DFT results

[BEEF-vdW] TiAl3-type Pd₃In (space group I4/mmm), Ti_Pd (site 2 of 2), 1 out of 24: electronic DOS in a window of about ±0.4 eV centered on the Fermi energy = 0.477 states/eV per atom
[MS1] BaCO₃ (space group Ama2), K_Ba, 25% K substitution: calculated maximum gap around the Fermi energy = 4.973 eV, calculated gap between the highest occupied and lowest unoccupied levels = 0.000 eV
[HSE] Li₂TaNbO₆ (space group Pmm2), neutral Nb_Ta, supercell size: 40 atoms: calculated maximum gap around the Fermi energy = 3.388 eV, calculated gap between the highest occupied and lowest unoccupied levels = 3.388 eV
[r²SCAN] (1 0 0)-oriented Fe₈Al₂Si surface (space group C2/m), 15.0 Å slab: net magnetic moment μ = 1.71 μ_B/atom
[r²SCAN] Hf₃Ti₃C₂N₄ (space group P4mm), O_N (site 3 of 4), 1 out of 16: electronic DOS in a window of about ±0.4 eV centered on the Fermi energy = 0.274 states/eV per atom
[GGA-PBEsol] FePt₃ (space group P4/mmm), Nb_Fe, 1 out of 8: electronic DOS in a window of about ±0.4 eV centered on the Fermi energy = 0.909 states/eV per atom, DOS spin polarization near E_F = -4.23 %, net μ_spin per cell = 4.768 Bohr magnetons, largest local spin magnetic moment μ_spin = 3.330 Bohr magnetons
[PET-MAD-S 1.6 (machine-learned potential)] Cd₂Pb₄Sn₆Te₁₀SeS (space group P1): E_f = -0.40 eV/atom
[MACE-MPA-0 (machine-learned potential)] Cu2HgSnTe4 (space group I-42m), Ru substituting for Sn, 1 in 4: energy of substitution = 1.51 eV
[HSE] Rb₂VCl₃F (space group Immm) (remark: not the ground state): volume per atom = 25.7 Å3/atom
[HSE] CuNiO2, (100) film, about 7 Å thick (on the ordered crystal's own axes), with Ag for the outermost Cu (remark: doubtful): largest local spin magnetic moment μ_spin = 1.416 Bohr magnetons
[r²SCAN] BaPd₄B (space group Pnma), neutral V_B, relative to the pure elements, supercell of 24 atoms: formation enthalpy = 1.35 eV
[rVV10] Hf2ZrS2Se4 (space group P-3m1), Nb substituting for Zr, 1 in 4 (remark: doubtful): net μ_spin per cell = 0.999 Bohr magnetons, largest local spin magnetic moment μ_spin = 0.513 Bohr magnetons
[LDA+U] elpasolite-type K₂LiFeF₆, neutral V_Li, supercell size: 40 atoms: net μ_spin per cell = 19 Bohr magnetons, largest local spin magnetic moment μ_spin = 4.280 Bohr magnetons
[GGA-PBEsol] BaCo₂Ga₅ (space group Immm): electronic DOS in a window of about ±0.2 eV centered on the Fermi energy = 0.576 states/eV per atom
[GGA-PBEsol] SrZnGa₂Sn (space group Imm2): electronic DOS in a window of about ±0.4 eV centered on the Fermi energy = 0.236 states/eV per atom
[r²SCAN+SOC] BaLa₃Ag₄ (space group P4/mmm), In_Ag, 1 out of 16 (remark: doubtful: it includes the strain energy of another functional's geometry): energy of substitution = -0.82 eV
[r²SCAN] Sc2LiAl2 (space group P4/mbm): volume per atom = 20.3 Å3/atom
[OFR2] Hf₂Ge (space group P-62m): electronic DOS in a window of about ±0.4 eV centered on the Fermi energy = 0.503 states/eV per atom
[r²SCAN] (11-20)-oriented Ge₃Si₂C surface (space group P3m1), 3.7 Å slab: surface energy σ = 0.52 J m⁻²
[r²SCAN-L] LaIrAl₃ (space group I4mm): electronic DOS in a window of about ±0.2 eV centered on the Fermi energy = 0.600 states/eV per atom
[PET-OMat-S (machine-learned potential)] TiTaSn₄ (space group I4/mcm), Nb_Ti, 1 out of 4: energy of substitution = 0.56 eV
[r²SCAN] SrCaCu2F8 (space group I-4), neutral Li interstitial, 24-atom cell: largest atomic shift in the host crystal = 0.680 Å
[r²SCAN] Hg3PbTe4 (space group Pm-3m): bulk modulus = 48 GPa
[MACE-MPA-0 (machine-learned potential)] NiAs-type MgTe (space group P63/mmc), Sr substituting for Mg, 1 in 24: energy of substitution = -1.16 eV